Computed values

[DFT-PBEsol] CdPbSe2 (P-4m2): hole mass (harmonic mean over directions) = 0.639 m_e
[DFT-PBE] LiZnF3 (#221) (remark: doubtful): hole mass (harmonic mean over directions) = 1.318 m_e
[DFT-PBE] In2AlN3 (#119): hole mass (harmonic mean over directions) = 0.169 m_e
[mBJ] BAlP2 (#156): hole mass (harmonic mean over directions) = 0.452 m_e
[r2SCAN+rVV10] wurtzite CdSe (P63mc), -3% biaxial strain in the (0001) plane, other dimensions held: hole mass (harmonic mean over directions) = 0.267 m_e; vs experimental value: unstrained CdSe (P63mc): hole mass 0.6 m_e (density-of-states)
[mBJ] alpha-Zr2N2S, +2% (0001) biaxial strain: hole mass (harmonic mean over directions) = 0.536 m_e
[PBE+D3(BJ)] zinc-blende GaP (F-43m): hole mass (harmonic mean over directions) = 0.208 m_e; vs experimental value: hole mass 0.5 m_e (298 K)
[DFT-r2SCAN] ordered K0.75Na0.25I (#221): hole mass (harmonic mean over directions) = 0.974 m_e
[RPBE] zinc germanium dinitride (ZnGeN2) (#166): hole mass (harmonic mean over directions) = 0.650 m_e
[PW91] CuPt-type In0.5Ga0.5P: hole mass (harmonic mean over directions) = 0.132 m_e
[DFT-r2SCAN] wurtzite zinc monoxide, +0.75% (0001) biaxial strain: hole mass (harmonic mean over directions) = 0.565 m_e, energy relative to the unstrained cell = 0.926 meV/atom, mean in-plane stress, positive in tension = 1.690 GPa; vs experimental value: unstrained ZnO (P63mc): hole mass 0.59 m_e (overall value)
[DFT (LDA)] orthorhombic iron disulphide, external pressure of 15 GPa: hole mass (harmonic mean over directions) = 0.596 m_e